DFT results

TiMo in Cmmm, (010) face, slab thickness = 11.7 Å by DFT-PBE → work function 4.56 eV
TiVGe2Si2 in C2, (100) surface, 4.2 Å film by DFT-PBEsol → work function 4.45 eV
Th2S3-type Ti2O3, (001) face, slab thickness = 12.3 Å by AM05 → work function 3.19 eV; vs experiment: Ti2O3 (R-3c): work function 3.9 eV (single crystal, (10-12) face, UHV cleaved)
MnFeNi in P3m1, (11-20) face, slab thickness = 3.6 Å by DFT-PBEsol (remark: doubtful) → work function 4.55 eV